Simulation summary

Formula & Symmetry & System & Functional & Remark & Result & lab value \\
\hline
Nb$_2$O$_5$ & Pmmn & - & SevenNet-l3i5 (machine-learned potential) & - & formation energy from the elements -2.53 eV atom⁻¹ & Nb2O5 (high-temperature form, P2/m): formation enthalpy -454 kcal/mol (298 K) \\
CaPt$_3$O$_6$ & Cmmm & - & vdW-DF & doubtful: the gap is so narrow that the bands may be crossed or inverted & calculated bandgap energy 0.03 eV & - \\
Rb$_2$SiF$_6$ & Fm$\bar{3}$m & on the lattice of K2SiF6 & PBEsol & doubtful & harmonic average of the effective mass of holes over crystal directions 6.532 m_0 & - \\
CaF2-type CoSi$_2$ & - & +3% uniaxial strain along [110] & GFN1-xTB (tight binding) & - & strain energy 5.472 meV atom⁻¹; σ$_{uniaxial}$ (tensile > 0) 4.458 GPa & - \\